1. GaAlSe3 [R32]: r²SCAN mh* (harmonic average over directions) 0.479 m0, Voigt–Reuss–Hill shear modulus 33.21 GPa, E_VRH 87.43 GPa, elastic stiffness constant C11 134.8 GPa, elastic stiffness constant C12 64.47 GPa